1. (100)-oriented ordered CdS$_{0.5}$Te$_{0.5}$ surface in Pmn2$_{1}$, No. 31, film thickness 8.7 Å: HSE surface energy γ 0.3 J/m2
2. (100)-oriented YTi$_{2}$Al$_{4}$ surface in I4/mmm, No. 139, film thickness 6.8 Å: HSE (remark: doubtful: it includes the strain energy of another functional's geometry) surface energy γ 1.8 J/m2
3. (100)-oriented Cu$_{7}$GaSi$_{2}$ surface in I4/mmm, No. 139, film thickness 4.0 Å: BEEF-vdW (remark: doubtful: it includes the strain energy of another functional's geometry) surface energy γ 1.0 J/m2
4. (110)-oriented V$_{2}$CoPd surface in P4/mmm, No. 123, film thickness 5.5 Å: GGA-PBEsol surface energy γ 2.6 J/m2
5. Ta10Nb in C2/m, (001) surface, 14.2 Å film: GGA-PBEsol surface energy γ 2.9 J/m2
6. (001)-oriented Cu$_{2}$In surface in Cmcm, No. 63, film thickness 4.3 Å: r²SCAN+D4 surface energy γ 1.2 J/m2
7. (001)-oriented Rh$_{2}$Ni$_{3}$ surface in Immm, No. 71, film thickness 12.8 Å: PET-OMat-S (machine-learned potential) surface energy γ 2.1 J/m2
8. (100)-oriented Ag$_{5}$F$_{4}$Br surface in I4/m, No. 87, film thickness 3.9 Å: PET-MAD-S 1.6 (machine-learned potential) surface energy γ 0.4 J/m2
9. (100)-oriented NbNiSi$_{2}$ surface in P4/nmm, No. 129, film thickness 7.1 Å: TM (remark: doubtful: it includes the strain energy of another functional's geometry) surface energy γ 2.7 J/m2
10. Ir2PtGe4 in C2/m, (001) surface, 11.3 Å film: GGA-PBEsol surface energy γ 1.5 J/m2
11. (101)-oriented Ti$_{5}$AlPb$_{2}$ surface in I4/mcm, No. 140, film thickness 11.6 Å: HISS (remark: doubtful: it includes the strain energy of another functional's geometry) surface energy γ 1.7 J/m2
12. (10$\bar{1}$0)-oriented Mg$_{3}$Y$_{3}$Rh$_{2}$Zn surface in P$\bar{6}$2m, No. 189, film thickness 12.8 Å: HSE (remark: doubtful: it includes the strain energy of another functional's geometry) surface energy γ 1.2 J/m2